According to PET-OMat-S (machine-learned potential), LaNi₃Cu₂ intermetallic in P6/mmm, #191 (+2.4% isotropic strain within the (0001) plane) has an atomic volume of 15 A^3/atom. At the PBEsol+DMFT level, SrMnSn in P4/nmm (on the lattice of BaMnSn) shows a maximum long-time d-shell magnetic moment in the paramagnetic phase of 4.737 μB and a max. instantaneous d moment of 4.768 μB.